First-principles data

compound & symmetry & case & method & remark & result \\
\hline
Y2Mo4O15 & No. 14 & F_O, Wyckoff 4e, x = 0.28, y = 0.65, z = 0.08 & r2SCAN with HSE06 band edges & - & (+/0) donor level above the valence band 3.93 eV; (+/0) donor level below the conduction band 0.87 eV \\
Bi2In4S9 & No. 165 & S_In, 4d position, fractional coordinates 1/3, 2/3, 0.02, growth conditions that best promote this defect & r2SCAN with HSE06 band edges & further charges may be stable & formation energy at the VBM for charge state +1 0.87 eV; formation energy at the VBM for charge state 0 1.74 eV; formation energy at the VBM for charge state -1 2.49 eV \\